First-principles data

## ScCp2Cl adsorbed on Al/Sc-terminated Al3Sc(111) precovered with 10.3 Sc per nm², surface cell area 2.03 nm²
r2SCAN+rVV10//rev-vdW-DF2 results
remark: the same calculation in rev-vdW-DF2 missed its lab check on clean surfaces; the program warned about an electronic state; an adsorbed state may be short-lived; it may split as it lands
E_ad (negative = bound): -3.37 eV

## CF4 adsorbed on the hydroxylated (0001) surface of wurtzite ZnO with 5.6 bridging OH per nm², molecular adsorption, coverage 0.92 nm⁻²
RPBE-D3//r2SCAN+rVV10 results
remark: not checked against measurements; the slab has an unscreened polarization field
energy of adsorption, negative when adsorption is favorable: -0.15 eV

## Zr(NEtMe)4 adsorbed on bare InP(110), coverage 0.51 per nm², intact
r2SCAN+rVV10 results
remark: this method missed its lab check
energy of adsorption, negative when adsorption is favorable: -2.17 eV

## Si3H8 adsorbed on Si-terminated MnP-type RhSi(011) (axes b < a < c) precovered with 8.8 Cl per nm², 1.58 nm² cell
optB88-vdW//rev-vdW-DF2 results
remark: the same calculation in rev-vdW-DF2 missed its lab check on clean surfaces
E_ad (negative = bound): -0.56 eV

## MoF6 on clean GaN(10-10), molecular adsorption, coverage 1.01 nm⁻²
HSE06-D3//r2SCAN+rVV10 results
remark: not checked against measurements
energy of adsorption, negative when adsorption is favorable: -2.81 eV

## SiH3N(CH3)2* on Si-terminated tetragonal MoSi2(112) with Mo* preadsorbed at 19.4 nm⁻², surface cell area 1.24 nm²
RPBE//rev-vdW-DF2 results
remark: the same calculation in rev-vdW-DF2 missed its lab check on clean surfaces; the surface itself rearranges; the layer rearranges into a lower form than its reference; an adsorbed state may be short-lived; it may split as it lands
E_ad (negative = bound): -2.71 eV

## SiHCl3 on Si-terminated C54 TiSi2(111) with 8.8 preadsorbed Br atoms per nm², surface cell area 1.36 nm²
rev-vdW-DF2 results
remark: this method missed its lab check on clean surfaces; the surface itself rearranges; the layer has a lower arrangement that the search missed; the search may have missed a lower arrangement of the layer; may include a further rebuilding of the surface; the layer is metastable
E_ad (negative = bound): -0.37 eV

## acetylacetone (enol) adsorbed on Ge(100)-(2×1), with one SH and one H on each dimer, and every SH on the same side of the row, molecular adsorption, coverage 0.78 nm⁻²
HSE06-D3//r2SCAN+rVV10 results
remark: not checked against measurements
energy of adsorption, negative when adsorption is favorable: -0.60 eV

## HCOOH* on C2H5-precovered Ru(10-15), 5.9 C2H5 nm⁻², surface cell area 1.35 nm²
RPBE//rev-vdW-DF2 results
remark: the same calculation in rev-vdW-DF2 missed its lab check on clean surfaces; the layer rearranges into a higher form than its reference, and a lower one may exist; the layer has a lower arrangement that the search missed; the search may have missed a lower arrangement of the layer
E_ad (negative = bound): 0.87 eV

## Al(N(CH3)2)3 adsorbed on Al/Ni-terminated NiAl(110) precovered with 3.0 CH2CHCH2 per nm², surface cell area 1.64 nm²
RPBE//rev-vdW-DF2 results
remark: the same calculation in rev-vdW-DF2 missed its lab check on clean surfaces; the layer rearranges into a higher form than its reference, and a lower one may exist
E_ad (negative = bound): 0.13 eV
ΔΔE_ads vs. clean surface (positive = weaker binding): 0.88 eV

## CH2CNCCH adsorbed on the Co/Si-terminated CoSi2(110) surface
r2SCAN+rVV10//rev-vdW-DF2 results
remark: the same calculation in rev-vdW-DF2 missed its lab check
E_ad (negative = bound): -4.66 eV
formation energy relative to CH4(g), NH3(g) and H2(g): 5.70 eV

## SiHCl3 on the clean rutile SnO2(110) surface, molecular adsorption, coverage 0.78 nm⁻²
r2SCAN+rVV10 results
remark: not checked against measurements; depends on the slab's thickness; at best metastable, as a reacted form is lower in r2SCAN+rVV10
energy of adsorption, negative when adsorption is favorable: -1.11 eV

## TaCl5 on the Si-terminated (10-12) surface of TaSi2 precovered with 13.8 H/nm², surface cell area 1.53 nm²
optB88-vdW//rev-vdW-DF2 results
remark: the same calculation in rev-vdW-DF2 missed its lab check on clean surfaces
E_ad (negative = bound): -1.11 eV

## MoBr4 adsorbed on Si-terminated Mo5Si3(110)
optB88-vdW//rev-vdW-DF2 results
remark: the same calculation in rev-vdW-DF2 missed its lab check; some starts fell apart, so it may be short-lived
E_ad (negative = bound): -3.13 eV
energy of formation from Mo(s), HBr(g) and H2(g): -4.29 eV

## NH2 on fluorinated cubic bixbyite In2O3(111) at 10.1 F nm⁻², molecular adsorption, coverage 0.56 nm⁻²
rev-vdW-DF2//r2SCAN+rVV10 results
remark: not checked against measurements; a self-trapped state could be lower; the gap nearly closes, so it's sensitive to the cell and method; one of several forms of this termination; a bond of the surface opens
energy of adsorption, negative when adsorption is favorable: -1.75 eV

## AlH2(MeCp) adsorbed on Al-terminated D023-ZrAl3(110)
r2SCAN+rVV10//rev-vdW-DF2 results
remark: the same calculation in rev-vdW-DF2 missed its lab check
E_ad (negative = bound): -2.75 eV
energy of formation from Al(s), CH4(g) and H2(g): 5.20 eV